Simulation summary

crystal  space group  system  method  remark  result
Ag2Na2Se4Th  C2/m  -  SevenNet-0 (machine-learned potential)  -  bulk elastic modulus 26 GPa
CsTl2NbTeSe3  Cm  -  DFT (r2SCAN)  -  E_f -0.87 eV per atom
ordered In0.25Al0.75As0.75Sb0.25  Cm  -  DFT (r2SCAN)  -  volume per atom 25.7 Å3/atom
PbZrO3  Pbam  Ag substituting for Pb (8-fold site), 1 in 8  DFT-LDA  doubtful: it includes the strain energy of another functional's geometry  energy of substitution 3.11 eV
N4Ti3V  Cmmm  Nb substituting for vanadium (Nb_{V}), 1 in every 4 substituted  DFT (PBEsol)  -  electronic density of states near the Fermi level (within about 0.4 eV) 0.463 states/eV per atom
AgAsIn2Se2(100)  I-4m2  10.7 Å thick film  DFT (r2SCAN)  -  surface energy 0.47 J/m^2
GeNb9Pd26  I4/mmm  -  optB88-vdW  -  electronic density of states near the Fermi level (within about 0.4 eV) 0.520 states/eV per atom
rock-salt thorium(IV) carbide  -  -  r²SCAN+SOC  -  volume per atom 19.1 Å3/atom
Ca2RuZn6  P-3m1  (0001) surface, 11.6 Å film  SG4  -  vacuum work function 3.71 eV
Mo2Nb3W(100)  Cmmm  6.8 Å thick film  HSEsol  doubtful: the cells may differ in a second way, such as a distortion that only some of them made, so their differences needn't come from the stated change  vacuum work function 4.78 eV
Ta3MoVSe10  R3m  neutral Se vacancy (site 2 of 10), 45-atom cell  hybrid DFT (HSE06)  -  net spin magnetic moment per cell 11.09 Bohr magnetons; largest atomic spin magnetic moment 1.877 Bohr magnetons
PtSi2Ti2(100)  P4/mbm  15.4 Å thick film  WC  doubtful: it includes the strain energy of another functional's geometry  surface energy 2.30 J/m^2